First-principles data

1. MgWOs2 intermetallic [Fm-3m, #225]: DFT-r2SCAN bulk modulus B 281 GPa
2. Th3Ni2PdIn3 [P-62m], no spin: DFT-r2SCAN bulk modulus B 104 GPa
3. scandium rhenium boride (ScReB4) [P6/mmm, #191]: DFT-r2SCAN bulk modulus B 263 GPa
4. L10 VIr [P4/mmm]: DFT-r2SCAN bulk modulus B 275 GPa
5. NbKrBr5 [P-1, #2]: r²SCAN+rVV10 bulk modulus B 10 GPa
6. cubic Sr2NiWO6 [Fm-3m, #225]: r²SCAN+U bulk modulus B 156 GPa
7. LuMgBC2 [C2/m]: DFT-r2SCAN bulk modulus B 111 GPa
8. HgTl2S [R-3m], no spin: r²SCAN+rVV10 bulk modulus B 17 GPa
9. RbI2Cl [P2_13, #198]: r²SCAN+rVV10 bulk modulus B 11 GPa
10. rubidium niobium sulfide (RbNbS2) [P6_3/mmc, #194]: DFT-r2SCAN bulk modulus B 76 GPa
11. L12 Cu3Al: DFT-r2SCAN bulk modulus B 152 GPa
12. Hf3Pb [Pm-3m]: DFT-r2SCAN bulk modulus B 112 GPa
13. 2H-YCuO2: DFT-r2SCAN bulk modulus B 128 GPa
14. rubidium thallium bromide (RbTlBr4) [I4_1/a, #88]: r²SCAN+rVV10 bulk modulus B 14 GPa
15. yttrium zinc germanide (YZnGe) [P6_3/mmc, #194]: DFT-r2SCAN bulk modulus B 85 GPa
16. YGe2 [I41/amd]: DFT-r2SCAN bulk modulus B 76 GPa
17. SrGa4 intermetallic [I4/mmm, #139]: r²SCAN+rVV10 bulk modulus B 61 GPa
18. lutetium cobalt boride (LuCo3B2) [P6/mmm, #191], NM calculation: DFT-r2SCAN bulk modulus B 232 GPa
19. iron ruthenium oxide (FeRuO4) [Cmmm, #65]: r²SCAN+U bulk modulus B 202 GPa
20. vanadium tungsten chromium boride (VW2CrB6) [Amm2, #38], NM calculation: DFT-r2SCAN bulk modulus B 324 GPa
21. CdSiO3 [C2/c, #15]: DFT-r2SCAN bulk modulus B 89 GPa
22. Re2Rh2Ir intermetallic [R3m, #160]: DFT-r2SCAN bulk modulus B 344 GPa
23. niobium osmium tin boride (Nb2Os5SnB2) [P4/mbm, #127]: DFT-PBE bulk modulus B 284 GPa
24. Pr3Cr4Si6C2 [Cmmm, #65]: DFT-PBE bulk modulus B 136 GPa
25. Zr2Pd3AgIn2 intermetallic [R3m, #160]: DFT-r2SCAN bulk modulus B 141 GPa
26. LaAg2 intermetallic [P6/mmm, #191]: DFT-r2SCAN bulk modulus B 59 GPa
27. TmCoNi2Be2 intermetallic [Cmmm, #65]: DFT-PBE bulk modulus B 144 GPa
28. SrBCBr [Cmce]: DFT-r2SCAN bulk modulus B 44 GPa
29. SiO2 [C222_1, #20]: DFT-r2SCAN bulk modulus B 20 GPa; vs measured: SiO2 (amorphous, silica glass): bulk modulus 37 GPa
30. Hf6CoSb2 [P-62m]: DFT-r2SCAN bulk modulus B 134 GPa
31. thallium tantalum chloride (TlTaCl6) [F-43m, #216], NM calculation: DFT-r2SCAN bulk modulus B 11 GPa
32. tantalum tungsten carbide (Ta2W3C4) [P6_3/mmc, #194]: DFT-r2SCAN bulk modulus B 342 GPa